Crystal, Space group, System, Theory, Remark, Result
"initially bare Cu(111), then modified (added O: 4.6 per nm²)", -, "recoil ejection of CuO from the surface, kick along the outward normal to the group CuO as a whole with ligands that it shared with its neighbours, which has 9 Cu-Cu and 2 O-Cu bonds to the surface and whose Cu lies 1.10 Å below the highest atom, 0.66 nm² cell at 0 K, one trajectory after a recoil of 7.869 eV", r²SCAN molecular dynamics, -, potential energy change at 13.34 fs 0.97 eV; potential energy change at 26.01 fs 1.87 eV; potential energy change at 41.71 fs 2.39 eV; potential energy change at 61.47 fs 3.49 eV; potential energy change at 81.3 fs 3.84 eV; potential energy change at 99.22 fs 4.63 eV
gaseous Rh(NMe2)2, -, name: bis(dimethylamido)rhodium, binary-encounter-Bethe (BEB) theory on Hartree-Fock orbitals with an ωB97M-V threshold, not checked against measurements; its ionization threshold is unsure, total electron impact ionisation cross-section at 8 eV 0.173 Å²; total electron impact ionisation cross-section at 10 eV 0.698 Å²; total electron impact ionisation cross-section at 12 eV 1.54 Å²
amorphous oxide of Ga and Zn in the atomic ratio 5:1, -, "Ga atom (bonded to 5 O; 3.47 Å from the defect) at an O vacancy with one H 2.0 Å away (charge -1; as H on metal; the missing O was bonded to 3 Ga; the metals nearest to the vacant site are Ga at 1.2 Å, Ga at 1.5 Å, Ga at 2.9 Å, Ga at 3.3 Å and Ga at 3.5 Å)", r²SCAN, such values missed their lab check; a learned potential made the glass; metals trap two of the electrons; includes a lasting rearrangement of the glass, ⁷¹Ga quadrupolar coupling constant C_Q 11.7 MHz; η (EFG) 0.71
gaseous Mo(CO)4(py)⁻, -, "doublet, anion of: tetracarbonyl(pyridine)molybdenum", ωB97X-D3(BJ), -, length of the shortest bond between central Mo and ligand C 1.920 Å; longest Mo–C distance from the central atom to a ligand 2.022 Å; Mo–N separation 2.272 Å; smallest angle between two Mo–C bonds at the same Mo atom 89 degrees; widest C–Mo–C angle 170 degrees; minimum C-Mo-N angle 90 degrees
"p(2×1)-O/Mo(110) (0.5 ML, threefold hollow)", -, "surface O atom (bonded to 3 Mo, and to Hf of the adsorbate; 0.1 Å above the adsorbate-free surface's top heavy atom; one of 2 alike) beside intact adsorbed Hf(NEtMe)4, coverage 0.55 per nm²", PBEsol ΔSCF on r²SCAN+rVV10 geometries, "its lab check passed, but had no case like this; at best metastable, as a reacted form is lower", "binding energy of the O 1s photoemission line (zero at the Fermi level, calibrated using one measured line) 530.83 eV"
reaction ZrCp2Cl2(g) + Si2H6(g) → ZrSi2(s) + 2 CpH(g) + H2(g) + 2 HCl(g), -, -, rev-vdW-DF2, "this method missed its lab check, putting depositions too far uphill", "reaction energy without zero-point or thermal corrections 2.91 eV; free energy of reaction, ΔGr, at 200 °C and a partial pressure of 1 bar for each gas 1.03 eV; free energy of reaction, ΔGr, at 300 °C and a partial pressure of 1 bar for each gas 0.65 eV; free energy of reaction, ΔGr, at 400 °C and a partial pressure of 1 bar for each gas 0.28 eV"
polar orthorhombic Hf0.5Zr0.5O2 (space group Pca2₁), -, "(011) film at -2% biaxial strain, one quasi-random Hf16Zr16O64 cell, uniform polarization reversal with oxygen crossing the cation planes, through Pbcm", DFT-LDA, not checked against measurements, "polarisation switching barrier 136.1 meV per formula unit; c-axis spontaneous polarization, half the polarization change on switching 65.6 μC/cm2"
indium gallium zinc oxide, P2/m, "N–Li complex (N_O–Li_Zn), with its cations ordered, on the O site with 2 Ga + 2 Zn neighbours at a mean 2.03 Å, net spin 1 μB at charge -1 and 0 μB at charge -2", r²SCAN, the pair isn't bound at some charges; one charge would lose its carrier to a band; such values missed their lab check, "E_rel (q = -1, from the q = -2 geometry) 1.40 eV; Huang–Rhys factor on the q = -1 potential energy surface, starting from the q = -2 structure 65; effective phonon energy ħΩ in charge state -1, along the -1/-2 configuration coordinate 19 meV; E_rel (q = -2, from the q = -1 geometry) 1.02 eV; Huang–Rhys factor on the q = -2 potential energy surface, starting from the q = -1 structure 40; effective phonon energy ħΩ in charge state -2, along the -1/-2 configuration coordinate 21 meV"
CO adsorbed on the clean Au(111) surface, -, "coverage 0.86 per nm², intact", RPBE, the real surface's reconstruction is left out, shortest C-Au bond length between adsorbate and surface 2.03 Å
beta-gallium sesquioxide, C2/m, "H–C complex (H_i–C_O), on the O site with 3 Ga neighbours at a mean 1.91 Å, net spin 0 μB at charge +1 and 1 μB at charge 0, in a metastable form at charge +1", HSE, "a lower electronic state was found; one charge is never the lowest (negative U); one vibration describes it poorly; the host also self-traps holes; from an extrapolated curve; such barriers missed their lab check, and real ones can be far lower", Marcus barrier height for hole trapping at the defect with charge 0 0.01 eV
tetragonal (P42/nmc) Hf0.5Zr0.5O2 with La on 6.25% of the cation sites and Cl on 3.12% of the anion sites, -, "stress-free, one quasi-random Hf15Zr15La2O62Cl2 cell", r²SCAN+rVV10, "the tetragonal cell is distorted, and is tetragonal only on average", effective coordination number of Cl 3.4; average bond distance of Cl to its bonded neighbors 2.617 Å; effective coordination number of O 3.3; average bond distance of O to its bonded neighbors 2.150 Å
gaseous TeHPh, -, name: hydrido(phenyl)tellurium, G0W0@ωB97X-D3(BJ)//ωB97X-D3(BJ), -, "binding energy of occupied level 1 counted down from the HOMO, degenerate levels counted once 8.2 eV"
"splitting of RhCl3* into RhCl2* and Cl* on Si-terminated RhSi(011) in the MnP structure type, indexed with b < a < c, precovered by 12.6 Si per square nanometre", -, 1.58 nm² cell, rev-vdW-DF2, "this method missed its lab check on clean surfaces' barriers; the surface itself rearranges; the layer rearranges into a higher form than its reference, and a lower one may exist; it may split as it lands; the search may have missed a lower arrangement of the layer; only an estimate, as no saddle converged", activation energy from the adsorbed reactant 0.38 eV
wurtzite gallium mononitride, P6_3mc, "Mn–Cd complex (Mn_Ga–Cd_Ga), charge +1, spin 1, about Cs symmetry, nucleus: Ga with 4 N at 1.93 to 2.04 Å, 3.18 Å from the atom with the most spin", HSE, -, e²qQ/h for ⁶⁹Ga 26.0 MHz; quadrupole asymmetry parameter 0.03; integrated spin magnetization in the atom's Voronoi volume 0.006 electrons; site-projected net spin of s character (PAW sphere) 0.003 electrons; l = 1 component of the spin population in the atom's PAW sphere 0.005 electrons; d-projected spin magnetization within the atom's PAW sphere -0.001 electrons
amorphous In-Ga-Zn oxide (In:Ga:Zn = 2:1:3), -, "O atom (bonded to 1 In and 3 Zn; 3.32 Å from the defect) at an O vacancy (charge 0; the missing O was bonded to 1 In, 1 Ga and 2 Zn; nearest metals Zn at 1.6 Å, Zn at 1.6 Å, In at 2.0 Å, Ga at 2.3 Å and Zn at 3.3 Å)", r²SCAN, "such values missed their lab check; a learned potential made the glass; the sign means little, as η is near 1", nuclear quadrupole coupling constant C_Q of ¹⁷O 2.39 MHz; η (EFG) 0.90
near-interfacial C_i defect in an a-Al2O3/a-InGa3Zn2O8 stack, -, "0.8 Å into the amorphous InGa3Zn2O8 from interface 2, bonded to 1 Ga + 2 O at charge +2, bonded to 1 Ga + 1 In + 1 O at charge 0", HSE, one site in one model; one charge is only metastable; the glass itself may hold the carrier; includes a wider rearrangement of the stack; this method missed its lab check; includes rebonding, ΔQ (+2/0) 23.2 amu^½ Å